aqueous cleavage of the Si-O bond of Si(OCH3)2(CH2OC(O)(C(CH3)(=CH2)))-OCH3 by OH⁻, 3 further explicit waters, etchant at 1 mol/L, associative path; ωB97M-V/SMD//B3LYP-D4 (remark: this method missed its lab check; the change with temperature is unreliable); overall free-energy barrier ΔG‡ (80 °C, largest climb from the reactants or any earlier minimum): 65.5 kJ mol⁻¹; log10 of the reaction rate per bond in 1/s from the Eyring equation at 80 °C with 1 M etchant: 3.2
the aqueous cleavage of the Si-Si bond of Si(OH)3-SiH3 (a cluster model of silicon) by water, 6 further explicit waters, in pure water, associative path; ωB97M-V/SMD//B3LYP-D4 (remark: this method missed its lab check; the change with temperature is unreliable); overall free-energy barrier ΔG‡ (80 °C, largest climb from the reactants or any earlier minimum): 101.0 kJ mol⁻¹; log10 k (Eyring, per bond, k in s⁻¹, 80 °C, pure water): -2.1; overall free-energy barrier ΔG‡ (160 °C, largest climb from the reactants or any earlier minimum): 116.0 kJ mol⁻¹; log10 k (Eyring, per bond, k in s⁻¹, 160 °C, pure water): -1.0
H$_3$PO$_4$-facilitated splitting of the Si–N linkage of Si(NH$_2$)$_2$F-NHSiH$_3$ (a molecular model of silicon nitride) by water in aqueous media, 3 further explicit waters, etchant at 1 mol/L, associative path; ωB97M-V/SMD//B3LYP-D4 (remark: this method missed its lab check; the change with temperature is unreliable; probably overstates the barrier, as another protonated group would leave first; ωB97M-V's Si-N barriers are far below those from measured etch rates); Gibbs free energy barrier at 80 °C (largest rise from the reactants or any preceding minimum, including off-path minima): 90.1 kJ mol⁻¹; log10 of the reaction rate per bond in 1/s from the Eyring equation at 80 °C with 1 M etchant: -0.5; Gibbs free energy barrier at 160 °C (largest rise from the reactants or any preceding minimum, including off-path minima): 90.4 kJ mol⁻¹; log10 of the reaction rate per bond in 1/s from the Eyring equation at 160 °C with 1 M etchant: 2.1
aqueous-phase Si–C scission by HF$_2$⁻ in the Si(OH)$_3$-C(SiH$_3$)$_3$ cluster model of SiC or SiCO, 3 further explicit waters, etchant at 1 mol/L, associative path; ωB97M-V/SMD//B3LYP-D4 (remark: this method missed its lab check; the change with temperature is unreliable); overall free-energy barrier ΔG‡ (80 °C, largest climb from the reactants or any earlier minimum): 94.2 kJ mol⁻¹; log10 of the reaction rate per bond in 1/s from the Eyring equation at 80 °C with 1 M etchant: -1.1
aqueous HF + HCl etch step that breaks the Si-O bond of the SiO$_2$ model cluster Si(OSiH$_3$)$_2$(OH)-OSiH$_3$, 3 further explicit waters, etchant at 1 mol/L, its parts already together, associative path; ωB97M-V/SMD//B3LYP-D4 (remark: this method missed its lab check; the change with temperature is unreliable); overall free-energy barrier ΔG‡ (80 °C, largest climb from the reactants or any earlier minimum): 73.9 kJ mol⁻¹; log10 of the pseudo-first-order Eyring rate constant per bond in s⁻¹ at 80 °C and 1 mol/L preassociated etchant: 1.9
Si-C bond breaking by aqueous F⁻ etchant on SiC or SiCO (both represented by the Si(CH$_2$SiH$_3$)$_2$F-CH$_2$SiH$_3$ cluster), 3 further explicit waters, etchant at 1 mol/L, associative path; ωB97M-V/SMD//B3LYP-D4 (remark: this method missed its lab check; the change with temperature is unreliable); overall free-energy barrier ΔG‡ (80 °C, largest climb from the reactants or any earlier minimum): 168.8 kJ mol⁻¹; log10 of the reaction rate per bond in 1/s from the Eyring equation at 80 °C with 1 M etchant: -12.1
cleavage of the Sn-O bond in Sn(OH)$_3$-OSi(OH)$_3$ (a model cluster for Sn silicate) by aqueous HF, 3 further explicit waters, etchant at 1 mol/L, a path on which the metal first binds the new group; ωB97M-V/SMD//B3LYP-D4 (remark: this method missed its lab check; the change with temperature is unreliable; the metal has fewer neighbors than in many solids, so may react far more easily than its film; the metal may hold too few waters; ωB97M-V's barriers on metals are below measured ones; forms with a further bridge, which can be much lower, were left out); Gibbs free energy barrier at 80 °C (largest rise from the reactants or any preceding minimum, including off-path minima): 48.8 kJ mol⁻¹; log10 of the reaction rate per bond in 1/s from the Eyring equation at 80 °C with 1 M etchant: 5.6
aqueous cleavage of the Si-C bond of Si(OH)3-CH2SiH3 (a cluster model of SiC or SiCO) by two HF, 3 further explicit waters, etchant at 1 mol/L, its parts already together, associative path; ωB97M-V/SMD//B3LYP-D4 (remark: this method missed its lab check; the change with temperature is unreliable); overall free-energy barrier ΔG‡ (80 °C, largest climb from the reactants or any earlier minimum): 176.6 kJ mol⁻¹; log10 of the pseudo-first-order Eyring rate constant per bond in s⁻¹ at 80 °C and 1 mol/L preassociated etchant: -13.3
rupture of the Si–N linkage upon OH⁻ attack on Si(NH$_2$)$_2$F–NHSiH$_3$ (a molecular model of silicon nitride) in aqueous media, 2 further explicit waters, etchant at 1 mol/L, associative path; ωB97M-V/SMD//B3LYP-D4 (remark: this method missed its lab check; the change with temperature is unreliable; ωB97M-V's Si-N barriers are far below those from measured etch rates); overall free-energy barrier ΔG‡ (80 °C, largest climb from the reactants or any earlier minimum): 59.6 kJ mol⁻¹; log10 of the reaction rate per bond in 1/s from the Eyring equation at 80 °C with 1 M etchant: 4.1
Sn–O bond scission in Sn(OH)$_3$-OSn(OH)$_3$, a molecular model of SnO$_2$, via acidic hydrolysis with H$_3$O⁺ in water, 3 further explicit waters, etchant at 1 mol/L, hydrolysis; ωB97M-V/SMD//B3LYP-D4 (remark: this method missed its lab check; the change with temperature is unreliable; the metal has fewer neighbors than in many solids, so may react far more easily than its film; the metal may hold too few waters; ωB97M-V's barriers on metals are below measured ones; forms with a further bridge, which can be much lower, were left out); overall free-energy barrier ΔG‡ (80 °C, largest climb from the reactants or any earlier minimum): 49.5 kJ mol⁻¹; log10 of the reaction rate per bond in 1/s from the Eyring equation at 80 °C with 1 M etchant: 5.6; overall free-energy barrier ΔG‡ (160 °C, largest climb from the reactants or any earlier minimum): 50.7 kJ mol⁻¹; log10 of the reaction rate per bond in 1/s from the Eyring equation at 160 °C with 1 M etchant: 6.8
the aqueous cleavage of the Ge-H bond of GeH2(GeH3)-H (a cluster model of germanium) by OH⁻, 3 further explicit waters, etchant at 1 mol/L, direct path with no adduct; ωB97M-V/SMD//B3LYP-D4 (remark: this method missed its lab check; the change with temperature is unreliable; rough, as its top isn't a saddle; ωB97M-V's barriers for Ge and SiGe are far above those from measured etch rates); overall free-energy barrier ΔG‡ (80 °C, largest climb from the reactants or any earlier minimum): 133.8 kJ mol⁻¹; log10 of the reaction rate per bond in 1/s from the Eyring equation at 80 °C with 1 M etchant: -6.9
H$_2$PO$_4$⁻ attack on a Si(OH)$_2$F-OSi(OH)$_3$ cluster representing SiO$_2$ with Si–O bond rupture in aqueous medium, 3 further explicit waters, etchant at 1 mol/L, associative path; ωB97M-V/SMD//B3LYP-D4 (remark: this method missed its lab check; the change with temperature is unreliable); overall free-energy barrier ΔG‡ (80 °C, largest climb from the reactants or any earlier minimum): 50.6 kJ mol⁻¹; log10 of the reaction rate per bond in 1/s from the Eyring equation at 80 °C with 1 M etchant: 5.4; overall free-energy barrier ΔG‡ (160 °C, largest climb from the reactants or any earlier minimum): 63.5 kJ mol⁻¹; log10 of the reaction rate per bond in 1/s from the Eyring equation at 160 °C with 1 M etchant: 5.3
cleavage of the Si–N bond of the silicon nitride cluster model SiF$_3$-N(SiH$_3$)$_2$ by HCl in aqueous solution, 3 further explicit waters, etchant at 1 mol/L, its parts already together, associative path; ωB97M-V/SMD//B3LYP-D4 (remark: this method missed its lab check; the change with temperature is unreliable; ωB97M-V's Si-N barriers are far below those from measured etch rates); overall free-energy barrier ΔG‡ (80 °C, largest climb from the reactants or any earlier minimum): 64.6 kJ mol⁻¹; log10 of the pseudo-first-order Eyring rate constant per bond in s⁻¹ at 80 °C and 1 mol/L preassociated etchant: 3.3
neutral aqueous hydrolysis of Si(OH)$_3$-F at the Si–F bond, 3 further explicit waters, in pure water, associative path; ωB97M-V/SMD//B3LYP-D4 (remark: this method missed its lab check; the change with temperature is unreliable); overall free-energy barrier ΔG‡ (80 °C, largest climb from the reactants or any earlier minimum): 86.2 kJ mol⁻¹; log10 k (Eyring, per bond, k in s⁻¹, 80 °C, pure water): 0.1; overall free-energy barrier ΔG‡ (160 °C, largest climb from the reactants or any earlier minimum): 101.0 kJ mol⁻¹; log10 k (Eyring, per bond, k in s⁻¹, 160 °C, pure water): 0.8
the aqueous cleavage of the Si-O bond of Si(CH2NH2)(OH)2-OSiH3 (a cluster model of a low-k film or a silane's monolayer) by water (helped by H3PO4), 3 further explicit waters, etchant at 1 mol/L, associative path; ωB97M-V/SMD//B3LYP-D4 (remark: this method missed its lab check; the change with temperature is unreliable); overall free-energy barrier ΔG‡ (80 °C, largest climb from the reactants or any earlier minimum): 52.0 kJ mol⁻¹; log10 of the reaction rate per bond in 1/s from the Eyring equation at 80 °C with 1 M etchant: 5.2; overall free-energy barrier ΔG‡ (160 °C, largest climb from the reactants or any earlier minimum): 54.4 kJ mol⁻¹; log10 of the reaction rate per bond in 1/s from the Eyring equation at 160 °C with 1 M etchant: 6.4
cleavage of the Si–N bond of the silicon nitride cluster model Si(OH)$_3$-NH$_2$ by HCl in aqueous solution, 3 further explicit waters, etchant at 1 mol/L, its parts already together, associative path; ωB97M-V/SMD//B3LYP-D4 (remark: this method missed its lab check; the change with temperature is unreliable; ωB97M-V's Si-N barriers are far below those from measured etch rates); overall free-energy barrier ΔG‡ (80 °C, largest climb from the reactants or any earlier minimum): 41.8 kJ mol⁻¹; log10 of the pseudo-first-order Eyring rate constant per bond in s⁻¹ at 80 °C and 1 mol/L preassociated etchant: 6.7
the aqueous cleavage of the Si-N bond of Si(NH2)2F-NHSiH3 (a cluster model of silicon nitride) by water (helped by F⁻), 3 further explicit waters, etchant at 1 mol/L, associative path; ωB97M-V/SMD//B3LYP-D4 (remark: this method missed its lab check; the change with temperature is unreliable; probably overstates the barrier, as another protonated group would leave first; ωB97M-V's Si-N barriers are far below those from measured etch rates); overall free-energy barrier ΔG‡ (80 °C, largest climb from the reactants or any earlier minimum): 73.6 kJ mol⁻¹; log10 of the reaction rate per bond in 1/s from the Eyring equation at 80 °C with 1 M etchant: 2.0
low-k OSG Si-C scission by 2 HF (aqueous, cluster model SiF$_3$-CH$_3$), 3 further explicit waters, etchant at 1 mol/L, its parts already together, associative path; ωB97M-V/SMD//B3LYP-D4 (remark: this method missed its lab check; the change with temperature is unreliable); overall free-energy barrier ΔG‡ (80 °C, largest climb from the reactants or any earlier minimum): 151.3 kJ mol⁻¹; log10 of the pseudo-first-order Eyring rate constant per bond in s⁻¹ at 80 °C and 1 mol/L preassociated etchant: -9.5
aqueous cleavage of the Si-H bond of Si-H at a corner of a ten-atom cage cut from silicon and capped with H, as on a (111) face (a cluster model of silicon) by HF2⁻, 3 further explicit waters, etchant at 1 mol/L, associative path; ωB97M-V/SMD//B3LYP-D4 (remark: this method missed its lab check; the change with temperature is unreliable); overall free-energy barrier ΔG‡ (80 °C, largest climb from the reactants or any earlier minimum): 132.9 kJ mol⁻¹; log10 of the reaction rate per bond in 1/s from the Eyring equation at 80 °C with 1 M etchant: -6.8
the aqueous oxidation of the Ge-H bond of GeH(SiH3)(OH)-H (a cluster model of SiGe) by HO2⁻, 3 further explicit waters, etchant at 1 mol/L, multistep oxidation; ωB97M-V/SMD//B3LYP-D4 (remark: this method missed its lab check; the change with temperature is unreliable; probably too high, as this functional overestimates saddles with a long O-O bond; ωB97M-V's barriers for Ge and SiGe are far above those from measured etch rates); overall free-energy barrier ΔG‡ (80 °C, largest climb from the reactants or any earlier minimum): 122.8 kJ mol⁻¹; log10 of the reaction rate per bond in 1/s from the Eyring equation at 80 °C with 1 M etchant: -5.3
aqueous cleavage of the B-N bond of B(OH)2-NHBH2 (a cluster model of boron nitride) by F⁻, 3 further explicit waters, etchant at 1 mol/L, associative path; ωB97M-V/SMD//B3LYP-D4 (remark: this method missed its lab check; the change with temperature is unreliable); overall free-energy barrier ΔG‡ (80 °C, largest climb from the reactants or any earlier minimum): 125.3 kJ mol⁻¹; log10 of the reaction rate per bond in 1/s from the Eyring equation at 80 °C with 1 M etchant: -5.7
aqueous-phase scission of the tin–oxygen bond in Sn(OH)$_3$-OSn(OH)$_3$ (a molecular model for SnO$_2$) by HCl, 3 further explicit waters, etchant at 1 mol/L, its parts already together, a path on which the metal first binds the new group; ωB97M-V/SMD//B3LYP-D4 (remark: this method missed its lab check; the change with temperature is unreliable; the metal has fewer neighbors than in many solids, so may react far more easily than its film; the metal may hold too few waters; ωB97M-V's barriers on metals are below measured ones; forms with a further bridge, which can be much lower, were left out); overall free-energy barrier ΔG‡ (80 °C, largest climb from the reactants or any earlier minimum): 47.5 kJ mol⁻¹; log10 of the pseudo-first-order Eyring rate constant per bond in s⁻¹ at 80 °C and 1 mol/L preassociated etchant: 5.8
the aqueous cleavage of the Si-N bond of Si(NHSiH3)2F-NHSiH3 (a cluster model of silicon nitride) by H3PO4 with H3O⁺, 3 further explicit waters, etchant at 1 mol/L, its parts already together, associative path; ωB97M-V/SMD//B3LYP-D4 (remark: this method missed its lab check; the change with temperature is unreliable; ωB97M-V's Si-N barriers are far below those from measured etch rates); overall free-energy barrier ΔG‡ (80 °C, largest climb from the reactants or any earlier minimum): 31.0 kJ mol⁻¹; log10 of the pseudo-first-order Eyring rate constant per bond in s⁻¹ at 80 °C and 1 mol/L preassociated etchant: 8.3; overall free-energy barrier ΔG‡ (160 °C, largest climb from the reactants or any earlier minimum): 46.0 kJ mol⁻¹; log10 of the pseudo-first-order Eyring rate constant per bond in s⁻¹ at 160 °C and 1 mol/L preassociated etchant: 7.4
cleavage of the Si–N bond of the silicon nitride cluster model Si(NHSiH$_3$)(NH$_2$)$_2$-NH$_2$ by HF in aqueous solution, 3 further explicit waters, etchant at 1 mol/L, associative path; ωB97M-V/SMD//B3LYP-D4 (remark: this method missed its lab check; the change with temperature is unreliable; ωB97M-V's Si-N barriers are far below those from measured etch rates); overall free-energy barrier ΔG‡ (80 °C, largest climb from the reactants or any earlier minimum): 17.1 kJ mol⁻¹; log10 of the reaction rate per bond in 1/s from the Eyring equation at 80 °C with 1 M etchant: 10.3
solution-phase oxidation by HO$_2$⁻ of the Si–Si linkage in SiH$_2$F–SiH$_3$ (a cluster mimicking silicon, with water as solvent), 3 further explicit waters, etchant at 1 mol/L, multistep oxidation; ωB97M-V/SMD//B3LYP-D4 (remark: this method missed its lab check; the change with temperature is unreliable); overall free-energy barrier ΔG‡ (80 °C, largest climb from the reactants or any earlier minimum): 33.9 kJ mol⁻¹; log10 of the reaction rate per bond in 1/s from the Eyring equation at 80 °C with 1 M etchant: 7.9
H$_3$O⁺-assisted cleavage of the Si–N bond of Si(NH$_2$)F$_2$-NHSiH$_3$ (a Si3N4 model cluster) by HF in water, 3 further explicit waters, etchant at 1 mol/L, its parts already together, associative path; ωB97M-V/SMD//B3LYP-D4 (remark: this method missed its lab check; the change with temperature is unreliable; probably overstates the barrier, as another protonated group would leave first; ωB97M-V's Si-N barriers are far below those from measured etch rates); Gibbs free energy barrier at 80 °C (largest rise from the reactants or any preceding minimum, including off-path minima): 50.0 kJ mol⁻¹; log10 of the pseudo-first-order Eyring rate constant per bond in s⁻¹ at 80 °C and 1 mol/L preassociated etchant: 5.5
Ge-H oxidation of the Ge model cluster GeH(GeH$_3$)(OH)-H by HO$_2$⁻(aq), 3 further explicit waters, etchant at 1 mol/L, multistep oxidation; ωB97M-V/SMD//B3LYP-D4 (remark: this method missed its lab check; the change with temperature is unreliable; probably too high, as this functional overestimates saddles with a long O-O bond; ωB97M-V's barriers for Ge and SiGe are far above those from measured etch rates); overall free-energy barrier ΔG‡ (80 °C, largest climb from the reactants or any earlier minimum): 121.2 kJ mol⁻¹; log10 of the reaction rate per bond in 1/s from the Eyring equation at 80 °C with 1 M etchant: -5.1
aqueous cleavage of the Si-O bond of SiF2-O in the ring SiF2O(SiH2O)4 (a cluster model of SiO2) by HF, 3 further explicit waters, etchant at 1 mol/L, associative path; ωB97M-V/SMD//B3LYP-D4 (remark: this method missed its lab check; the change with temperature is unreliable); overall free-energy barrier ΔG‡ (80 °C, largest climb from the reactants or any earlier minimum): 52.4 kJ mol⁻¹; log10 of the reaction rate per bond in 1/s from the Eyring equation at 80 °C with 1 M etchant: 5.1
Ge(GeH$_3$)(OH)$_2$-GeH$_3$ + Cl$_2$ reaction in water (Ge–Ge bond oxidation, Ge cluster model), 3 further explicit waters, etchant at 1 mol/L, one-step oxidation; ωB97M-V/SMD//B3LYP-D4 (remark: this method missed its lab check; the change with temperature is unreliable; ωB97M-V's barriers for Ge and SiGe are far above those from measured etch rates); overall free-energy barrier ΔG‡ (80 °C, largest climb from the reactants or any earlier minimum): 97.5 kJ mol⁻¹; log10 of the reaction rate per bond in 1/s from the Eyring equation at 80 °C with 1 M etchant: -1.5
H$_3$PO$_4$-facilitated splitting of the Si–N linkage of Si(NHSiH$_3$)(NH$_2$)$_2$-NH$_2$ (a molecular model of silicon nitride) by water in aqueous media, 3 further explicit waters, etchant at 1 mol/L, associative path; ωB97M-V/SMD//B3LYP-D4 (remark: this method missed its lab check; the change with temperature is unreliable; ωB97M-V's Si-N barriers are far below those from measured etch rates); overall free-energy barrier ΔG‡ (80 °C, largest climb from the reactants or any earlier minimum): 26.4 kJ mol⁻¹; log10 of the reaction rate per bond in 1/s from the Eyring equation at 80 °C with 1 M etchant: 9.0; overall free-energy barrier ΔG‡ (160 °C, largest climb from the reactants or any earlier minimum): 38.0 kJ mol⁻¹; log10 of the reaction rate per bond in 1/s from the Eyring equation at 160 °C with 1 M etchant: 8.4
the aqueous cleavage of the B-O bond of B(OH)2-OSi(OH)3 (a cluster model of borosilicate glass) by H2F3⁻, 3 further explicit waters, etchant at 1 mol/L, associative path; ωB97M-V/SMD//B3LYP-D4 (remark: this method missed its lab check; the change with temperature is unreliable); overall free-energy barrier ΔG‡ (80 °C, largest climb from the reactants or any earlier minimum): 46.8 kJ mol⁻¹; log10 of the reaction rate per bond in 1/s from the Eyring equation at 80 °C with 1 M etchant: 5.9
solution-phase oxidation by HO$_2$⁻ of the Si–Si linkage in Si(OH)$_3$–SiH$_3$ (a cluster mimicking silicon, with water as solvent), no further explicit waters, etchant at 1 mol/L, multistep oxidation; ωB97M-V/SMD//B3LYP-D4 (remark: this method missed its lab check; the change with temperature is unreliable; with so few waters the separated reactants lie too high, so the etchant seems too reactive); overall free-energy barrier ΔG‡ (80 °C, largest climb from the reactants or any earlier minimum): 31.8 kJ mol⁻¹; log10 of the reaction rate per bond in 1/s from the Eyring equation at 80 °C with 1 M etchant: 8.2